First-principles data

LDA run on hexagonal Zr₄AlC₃ (space group P6₃/mmc) finished: bulk elastic modulus = 172 GPa
HSE06 run on InGaAsP (space group R3m) finished: calculated Eg^dir = 0.71 eV
r2SCAN+rVV10 run on Zn3BeSe4 (space group P-43m) finished: ρ = 5.14 g cm⁻³, ΔE vs. competing phases = 15 meV atom⁻¹, atomisation energy per atom = 3.30 eV per atom
r2SCAN+rVV10 run on triclinic MgGe₂O₅ (space group P-1) finished: volume per atom = 10 Å^3/atom
r2SCAN run on (10-1)-oriented monoclinic Al₃BN₄ surface (space group Cm) finished: specific surface energy = 2.0 J/m2
r2SCAN run on orthorhombic TiGe (space group Pnma), NSP calculation finished: ρ = 6.28 g cm⁻³, atomisation energy per atom = 4.91 eV per atom, electronic density of states at the Fermi level N(EF) = 0.218 per eV per atom; vs observed: TiGe (orthorhombic, Pmm2): density 5.86 g/cm³
r2SCANh run on monoclinic Ba₁₆AsP₇O₂₄N₈ (space group Cm) finished: calculated band-gap energy = 4.8 eV
r2SCAN run on orthorhombic La₄Pd₃Sn (space group Pmm2), H interstitial defect (Hᵢ) finished: interstitial hydrogen binding energy = 0.85 eV, lattice volume expansion due to a single hydrogen interstitial = 0.0 Å³, H-induced change in net cell magnetic moment (one atom added) = 0.00 μB